Calculated properties

With ωB97M-V//r²SCAN+rVV10, we obtain for the reaction Ti* + 2 Ga(CH3)3(g) → [2 Ga in Ti's place, with 2 CH3 adsorbed]* + Ti(CH3)4(g) at a top Ti atom (originally bonded to 5 O) on bare anatase TiO2(101) (1.55 nm² cell) (remark: not checked against measurements; a state may be metastable) an energy of reaction for the conversion of 1.98 eV. Calculations on Pb on the Hf site in monoclinic HfO₂ (#14) (charge +1, spin 1/2, about C1 symmetry, nucleus: Hf with 7 O at 2.04 to 2.22 Å, 2.17 Å from the atom with the most spin) with DD-PBE0 on HSE06 geometries yield a net unpaired spin inside the atomic Voronoi polyhedron of -0.013 electrons. With DFT-r2SCAN, we obtain for the (0001) surface plane of CMo (#187) (WC-type structure, 16.9 Å slab, with a stepped cut in a cell of 5.82 × 5.82 Å at 60°, on one of the slab's two faces, for the C atom 0.02 Å below the outermost atom) a Bader effective charge Q of -0.68 e and a nearest-neighbor C-C distance of 1.367 Å. With LAK on r²SCAN geometries, we obtain for an In atom (bonded to 5 O and 1 H; to 5 O without the defect; 1.85 Å from the defect) at interstitial H (charge -1; as H on metal; nearest metals Zn at 1.6 Å, In at 1.9 Å, In at 3.1 Å, In at 3.3 Å and Zn at 3.5 Å) in amorphous In-Ga-Zn oxide (In:Ga:Zn = 2:1:3) (remark: such values missed their lab check, which had only other elements; a learned potential made the glass; usually not the lowest form at this charge) a QCC C_Q for In-115 of -191 MHz. With DFT-r2SCAN, we obtain for Ge diffusion by exchange with a vacancy in RuTi (#221) (on Ti's site, paired with a vacancy of Ti) a net atomic charge of Ge from Bader analysis, lowest-energy state of -0.01 e, a local magnetic moment on Ge in the most stable configuration of 0 μ_B, a ΔV_rel (ground state) of -8.3 Å³, a minimum Ge-Ru distance in the ground state of 2.62 Å and a minimum Ge-Ti distance in the ground state of 3.01 Å. Calculations on the reaction Ni(EtCp)2* → Ni(EtCp)* + (EtCp)* on Al/Ni-terminated NiAl(110) precovered with 7.3 CH3 per nm² (1.64 nm² cell) with harmonic transition-state theory on RPBE//rev-vdW-DF2 (remark: the barrier may be too high, as the path starts above the reactants' lowest state; a lower path, on which other bonds change too, may exist; may be too fast, as any rise to the separated fragments isn't counted; the reactant is unbound in this method, so this means little) yield a log₁₀ of the forward rate constant kf (s⁻¹) at 200 °C of -25.2, a log₁₀ of the forward rate constant kf (s⁻¹) at 300 °C of -18.6 and a log₁₀ of the forward rate constant kf (s⁻¹) at 400 °C of -14.0. Calculations on W diffusion along the coincidence-site-lattice interface between Cu(111) and β-Si₃N₄(0001) (matched at 9:1 surface cells, rotated by 0°, Si3N4 strained by -0.3% and -0.3%) with DFT-PBEsol (remark: the same calculation in r2SCAN missed its lab check; an idealized interface; may depend on the cell's width) yield a W interstitial/interstitialcy migration energy, [1̄01] direction of 1.90 eV and a W interstitial/interstitialcy migration energy, [12̄1] direction of 1.90 eV. Calculations on the band of the O-H stretch of hydrogen-bonded OH bonded to Mo (one mode per cell) at the reacting site after the step O-MoOCl3* + H2O → O-MoOCl2(OH)* + HCl (earlier: MoOCl4 binds at O-H and loses Cl as HCl) on α-cristobalite SiO₂(101) surface with 4.9 single silanol groups per nm² (1.6 nm² cell) with DFT-PBEsol (remark: not checked against measurements; the product may have lower forms; rough, from few k-points) yield an integrated IR absorption intensity per cell, summed over both in-plane polarisations of 3900 km/mol. Calculations on O on the N site complexed with Si on the B site in h-BN (#194) (at the measured lattice, charge -1, spin 1/2, about C1 symmetry, nucleus: B with 3 N at 1.42 to 1.46 Å, 2.58 Å from the atom with the most spin) with DFT-HSE06 (remark: this charge is never the stable one) yield an e²qQ/h for ¹¹B of 3.71 MHz, an EFG asymmetry (Vxx − Vyy)/Vzz of 0.11, a net unpaired spin inside the atomic Voronoi polyhedron of 0.009 electrons, a PAW-sphere s spin population of the atom of 0.001 electrons and a Np↑ − Np↓ in the atom's PAW sphere of 0.002 electrons. With DFT-PBEsol, we obtain for the band of the Ge-H stretch of GeH bonded to three Si (one mode per cell) at the reacting site before the step O-H* + HfCl4 → O-HfCl3* + HCl on Si₀.₅Ge₀.₅(100), with OH on each dimer's Si and H on its Ge, on alternate sides of the row (1.2 nm² cell) (remark: one random arrangement of the alloy) a ν̃_harm of 1985 cm^-1. With optB88-vdW on rev-vdW-DF2 geometries, we obtain for an ordered monolayer of the carboxylic acid C9H18O2 (R-COOH → RCOO* + ½ H2, R = octyl) on bare Ti(0001) (5.39 molecules per nm², 2 per cell) (remark: this kind of calculation missed its lab check; r2SCAN+rVV10's magnetism here may be an artefact; such changes were mostly too negative; noisy by about 0.05 eV; a carboxylate has bent over, and binds through its carbon too; without spin, though the layer may be magnetic) a work function shift relative to the uncoated surface of -1.34 eV. Calculations on the reaction 1/2 O2(g) → O(surface) on initially bare 4H-SiC(11-20), after adsorbing 0.9 O per nm² (1.07 nm² cell) with rev-vdW-DF2//r²SCAN+rVV10 (remark: r2SCAN+rVV10 missed its lab check on metals; a rebuilt layer, which a real surface needn't reach; this coverage is unstable against its neighbours, or a lower structure was missed) yield a mean reaction energy between zero coverage and this coverage of -2.98 eV. Calculations on a Ga atom (bonded to 5 O; 2.81 Å from the defect) at an O vacancy (charge +2; the missing O was bonded to 1 In and 2 Ga; nearest metals Ga at 2.2 Å, Ga at 2.4 Å, Ga at 2.8 Å, Ga at 2.8 Å and In at 2.9 Å) in amorphous indium gallium oxide with an atomic In:Ga ratio of 1:5 with DFT-r2SCAN (remark: such values missed their lab check; a learned potential made the glass) yield a ⁷¹Ga quadrupole coupling constant (C_Q) of 9.5 MHz and an electric-field-gradient (EFG) asymmetry η of 0.77. Calculations on tetragonal (P42/nmc) HfO2 with N on 3.12% of the anion sites and compensating vacancies on 1.56% of the O sites (clamped to the polar phase's (111) plane at +2% biaxial strain, in its own lowest orientation, Hf32O61N2 cell) with DFT-r2SCAN (remark: the same calculation in r2SCAN+rVV10 missed its lab check; the tetragonal cell is distorted, and is tetragonal only on average) yield a relative energy with respect to the ferroelectric Pca2_1 film of 24.4 meV per formula unit. With PBEsol on rescaled r²SCAN geometries, we obtain for the V_Si–B complex in Si₃Ti₅ (#193) (B next to 9 Ti, including the vacancy's formation, B taken from B2H6 with release of H2, removed Si referred to the pure element) (remark: not checked against measurements) a solution energy E_sol excluding zero-point energy of 1.40 eV and an energy of solution corrected for zero-point vibrations using r2SCAN frequencies of 1.04 eV. With DD-PBE0 on HSE06 geometries, we obtain for an As-on-Ga antisite defect complexed with H in an interstitial position in zinc-blende AsGa (#216) (charge 0, spin 1/2, about C3v symmetry, nucleus: Ga with 4 As at 2.44 to 2.45 Å, 2.45 Å from the atom with the most spin, mean of 6 alike) (remark: this charge is never the stable one; rough, as it's sensitive to the k-mesh; the isotropic part lacks core polarization) a gallium-69 contact hyperfine constant of -8.99 MHz and a dipolar hyperfine coupling T(⁶⁹Ga) (A∥ = A_iso + 2T) of 0.59 MHz. With PBE0-D3(BJ) on r²SCAN+rVV10 geometries, we obtain for one triplet O2 molecule in amorphous Ga₂O₃ network (at one cell's bottleneck, in a ring of 6 Ga and 6 O atoms, centred 1.56 Å from the nearest atom of the undisturbed glass, closest contact O to O 2.32 Å) (remark: not checked against measurements; a learned potential made the glass; bonds of the glass change; the search can miss sites where the gas takes an electron or reacts) an activation energy of permeability (peak of the lowest-barrier path across the glass, gas-phase reference) of 3.39 eV and a diffusion energy barrier ΔE_diff (top of the easiest pathway through the glass, with the lowest-energy site as zero) of 2.60 eV. Calculations on a Zn atom (bonded to 3 O; to 4 O without the defect; 3.86 Å from the defect) at an O vacancy holding one H (charge +1; as H on metal; the missing O was bonded to 1 Ga and 3 Zn; nearest metals Zn at 1.7 Å, Zn at 2.1 Å, Ga at 2.7 Å, Zn at 2.7 Å and Ga at 3.5 Å) in a-InGaZnO (In:Ga:Zn = 1:3:6) with HSE06 on r²SCAN geometries (remark: such values missed their lab check; a learned potential made the glass) yield a ⁶⁷Zn quadrupole coupling C_Q (eQV_zz/h) of 49.4 MHz. Calculations on an O atom (neighbours Zn at 1.96 Å (which has 4 O), Zn at 1.96 Å (4 O), Zn at 2.01 Å (4 O), Zn at 2.02 Å (4 O)) in amorphous Ga-Zn oxide (Ga:Zn = 1:5) (defect-free, quenched sample 7, 1 eV broadening, energy scale calibrated to ZnO's measured peak) with r²SCAN with half a core hole (remark: not checked against measurements; a learned potential made the glass) yield an O K-edge σ_abs at peak 1 of 3 of 0.95 Mb, a σ_peak (O K-edge, 2nd of 3 peaks) of 0.94 Mb and an O K-edge XAS peak height (absolute cross section, 3rd of 3 peaks) of 0.58 Mb. With transition-state theory on rev-vdW-DF2//r²SCAN+rVV10, we obtain for the reaction N-AlMe(OiPr)* + N2H4 → N-Al(OiPr)(NHNH2)* + CH4 (co-reactant's ligand exchange; following N-H* + AlMe2(OiPr) → N-AlMe(OiPr)* + CH4; the grafted Al is bonded to one N and two NH2 of the surface) on β-Si₃N₄(0001) slab with 6.0 NH₂ and 6.0 NH surface sites per nm² (1.50 nm² cell) (remark: r2SCAN+rVV10 missed its lab check on barriers; a lower path may exist) a log10 of the barrier-crossing rate in s⁻¹ per vacant site from the gas phase at 100 °C and 1 Torr of -6.4, a log10 of the barrier-crossing rate in s⁻¹ per vacant site from the gas phase at 200 °C and 1 Torr of -4.4, a log10 of the barrier-crossing rate in s⁻¹ per vacant site from the gas phase at 300 °C and 1 Torr of -3.0, a log10 of the barrier-crossing rate in s⁻¹ per vacant site from the gas phase at 400 °C and 1 Torr of -2.1, a log10 of the rate constant (s⁻¹) for reaction from the adsorbed state at 100 °C of -1.9 and a log10 of the rate constant (s⁻¹) for reaction from the adsorbed state at 200 °C of 1.3. With DFT-r2SCAN, we obtain for an O atom (bonded to 4 Zn; 2.62 Å from the defect) at an O vacancy holding one H (charge -1; as H on metal; the missing O was bonded to 1 Ga and 3 Zn; nearest metals Zn at 1.7 Å, Ga at 1.7 Å, Zn at 1.8 Å, Zn at 2.1 Å and Zn at 3.7 Å) in amorphous gallium zinc oxide with an atomic Ga:Zn ratio of 1:1 (remark: such values missed their lab check; a learned potential made the glass; it may ionize in a larger cell; metals trap two of the electrons; the sign means little, as η is near 1) a ¹⁷O NMR quadrupolar coupling parameter C_Q of 2.16 MHz and an electric-field-gradient (EFG) asymmetry η of 0.94. With DFT-HSE06, we obtain for an In atom (bonded to 5 O at 2.03 to 2.20 Å; 4.3 Å from the defect's centre; 1.4 Å into the amorphous InGaZnO4 from the interface) at an O vacancy with added H (charge +3; 0.3 Å into the amorphous InGaZnO4 from the interface) in a stack of amorphous SiO2 on amorphous InGaZnO4 (model 2) (remark: one small model of the interface; includes a wider rearrangement of the stack; atoms move off their sites; the passivant doesn't stay bonded at the defect) an In IAO charge (ground state) of 1.30 e. Calculations on the reaction SiH3N(CH3)2* → N(CH3)2* + SiH3* on Mo(111) with r²SCAN+rVV10//rev-vdW-DF2 (remark: not checked against measurements) yield a ΔE of reaction with adsorbates at infinite separation of -1.69 eV. Calculations on Ca diffusion by exchange with a vacancy in Si₂W (#139) (on Si's site, paired with a vacancy of Si) with optB86b-vdW on r²SCAN geometries (remark: not checked against measurements; activation energies built on it missed their lab check) yield an in-plane migration barrier, (001) plane of 1.32 eV, an upper bound on the migration barrier for three-dimensional diffusion of 2.07 eV and a highest saddle-point energy for solute jumps, relative to the most stable solute–vacancy pair of 0.16 eV. Calculations on an interstitial N2 molecule in amorphous In-Ga-Zn oxide (In:Ga:Zn = 3:1:2) (mean over sites beside voids) with DFT-r2SCAN (remark: a learned potential made the glass; not checked against measurements; a lower hop is often missed; one hop doesn't show how mobile it is) yield a lowest single-hop migration barrier of N₂ in charge state 0 of 1.68 eV. With PBE0-D4//rev-vdW-DF2, we obtain for solid Os2(C5HF6N2)2(CO)6 (C5HF6N2 has SMILES FC(F)(F)c1cc(C(F)(F)F)[n-]n1) (molecular crystal, space group P-421m, 2 formula units per primitive cell) (remark: the same calculation in rev-vdW-DF2 missed its lab check on differences between like compounds; melting and decomposition are ignored; this method overstates metal-organics' vapor pressures, on average over tenfold) a log10 VP (Pa, 75 °C) of 1.2, a log10 VP (Pa, 125 °C) of 3.3 and a log10 VP (Pa, 175 °C) of 4.9. Calculations on Mn on the Ga site complexed with Sc on the Ga site in hexagonal GaN (charge +1, spin 3/2, about Cs symmetry, nucleus: Ga with 4 N at 1.92 to 1.97 Å, 3.24 Å from the atom with the most spin, mean of 2 alike) with DD-PBE0 on HSE06 geometries (remark: the isotropic part lacks core polarization) yield a gallium-69 contact hyperfine constant of 19.3 MHz and a dipolar hyperfine coupling T(⁶⁹Ga) (A∥ = A_iso + 2T) of 1.72 MHz. With rev-vdW-DF2, we obtain for H in place of one Al atom in the top plane of the Al-terminated Al3Ti(110) surface (H sits at the side of the vacancy, whose formation is included) (remark: this method missed its lab check on pure metals) an E_f(H_Al) with μ_H = ½ E(H₂, g) and μ_Al from bulk Al of 0.85 eV and an E_seg (vs. equivalent site 5.4 Å deep, negative when this site is preferred) of -1.25 eV. Calculations on the gas-phase ligand exchange HfH2Cl2 + AlH3 → HfH3Cl + AlH2Cl with CCSD(T)//ωB97X-D3(BJ) (remark: not checked against measurements) yield a ΔH_rxn at 298 K of 58.6 kJ mol⁻¹. With a mean-field microkinetic model on r²SCAN+rVV10//rev-vdW-DF2 (worse than guessing on published processes), we obtain for thermal ALD of Rh on Rh(100) from Rh(hfac)(CO)2, then O3, then H2 (doses: 10 Pa for 2 s then 100 Pa for 10 s then 100 Pa for 10 s, with 5 s purges, hfac: hexafluoroacetylacetonate) (remark: this model missed its lab check; the model has no sink for the precursor's carbon, so any that stays limits growth; no sign that the precursor is stable; saturation is unsure, as dense layers rebuild the surface) an upper temperature limit of the ALD window (scanned from 50 to 400 °C) of 400 °C. Calculations on Ga_Al near the Al₂O₃/Al₀.₂₅Ga₀.₇₅N(0001) interface (2.2 Å into the amorphous Al2O3 from interface 1, the Ga face, (0001), of Al0.25Ga0.75N against Al2O3, at a site bonded to 5 O) with DFT-HSE06 (remark: one site in one model) yield a total spin magnetic moment (q = 0) of 0.00 μ_B, a shortest bond length of the Ga atom, to O, charge state 0 of 1.880 Å and an intrinsic atomic orbital (IAO) partial charge of Ga in charge state 0 of 1.14 e. With ωB97X-D3(BJ), we obtain for gaseous Pt(NH2)2(CO)2 a molecular dipole moment of 2.11 D.